When thin melt-quenched Si3N4 film on fcc Ir(100) (layer loading 47 atoms per square nanometre, mean of 2 model structures, 118 Å² cell in plane) is calculated with r²SCAN + Boltzmann transport (remark: this method missed its lab check; a learned potential made the layer), the 1 − p, with p the Fuchs specularity parameter (0 for specular reflection) is 0.887 and the slope of film resistivity versus inverse thickness per surface, thick-film limit is 6.57 μΩ cm nm.